DFT (r2SCAN) gives RuMo [Cmmm] a formation energy per atom of 0.0 eV per atom.
DFT (r2SCAN) predicts that Ga2Cu3Sc [P6/mmm] has a formation energy per atom of -0.3 eV per atom.